DFT results

crystal, space group, case, functional, "near-Fermi-level density of states (DOS, window half-width ≈ 0.2 eV) [states/eV per atom]", strain energy per atom [meV/atom], mean biaxial stress (tension positive) [GPa]
TiNb₂TaC₄, "P2/m, no. 10", "(010) biaxial strain, ε∥ = +1.6%, ε⊥ = 0", r2SCAN, 0.338, 12.47, 11.12